Computed values

crystal & system & method & remark & ionization potential [eV] \\
\hline
CdBr$_{2}$ (cadmium dibromide) & nanosheet & r2SCAN+D3(BJ) & - & 7.59 \\
Sb2 Se1 Te2 & nanosheet, double layer, interlayer rotation 180°, Se at the Te top site & HSE06@PBE & doubtful & 4.49 \\